Computed values

[PET-MAD-S 1.6 (machine-learned potential)] trigonal BaRaPd2O6 (P3m1, No. 156): elastic stiffness constant C44 = 11.46 GPa, ν (Hill average) = 0.321, vL (polycrystal) = 3.905 km/s, transverse elastic wave velocity in the polycrystal = 2.005 km/s, Debye temperature from elastic constants = 270.4 K
[r2SCAN meta-GGA] hexagonal TiSi2C3 (P63mc, No. 186), +3% uniaxial strain along [0001], other dimensions held: mean nearest-neighbour distance = 1.933 Å, minimum first-shell distance around C = 1.915 Å, distance from C to its farthest first-shell neighbor = 2.146 Å